According to a mean-field microkinetic model on r2SCAN+rVV10//rev-vdW-DF2 (worse than guessing on published processes), thermal ALD of Rh on Rh(111) from Rh(acac)(cod), then Si2H6 (doses: 10 Pa for 2 s then 100 Pa for 10 s, with 5 s purges, acac: acetylacetonate, cod: 1,5-cyclooctadiene) (remark: this model missed its lab check; the model has no sink for the precursor's carbon, so any that stays limits growth; the slab's lower magnetic state isn't used; no growth of Rh, with solid Si favoured; that may be false, as this functional puts deposition too far uphill) has a net GPC (Rh, 200 °C) of 0.00 atoms/nm², a net GPC (Rh, 300 °C) of 0.00 atoms/nm² and a net GPC (Rh, 400 °C) of 0.00 atoms/nm².